Simulation summary

O interstitial near the amorphous HfO2/amorphous Al2O3 interface (5.8 Å from interface 1 in a-HfO2, coordinated by 3 Hf and 1 O in the +2 charge state and by 4 Hf in the -2 charge state) was studied in HSE06 hybrid DFT (remark: one site in one model; shallow levels aren't counted; includes a wider rearrangement of the stack; the defect moves or rebonds away from this site; its depth differs with its charge), where its preferred charge state for a Fermi level at the valence band top of amorphous HfO2 equals 2 e and its q at EF = E_CBM of amorphous HfO2 equals -2 e.